First-principles data

In the lab, Ni2Al3 (P-3m1) shows a formation enthalpy of -67.5 kcal/mol (298 K). Ni$_2$Al$_3$ in P6$_3$/mmc was studied in rMS-RPBEl, where its E$_f$ equals -0.33 eV atom⁻¹.